Calculations on CsRb5Au2Br4 (space group C2/m, monoclinic) (-1.5% biaxial strain in the (001) plane, other dimensions held) with PBEsol (remark: without LO-TO splitting) yield a highest-frequency Γ mode without LO–TO splitting of 94 1/cm.
Calculations on InAl2NAs2 (space group Imm2, orthorhombic) (-0.75% biaxial strain in the (100) plane) with PET-OMat-S (machine-learned potential) yield a strain energy E_s of 1.255 meV atom⁻¹ and an avg. in-plane stress (+ = tension) of -1.292 GPa.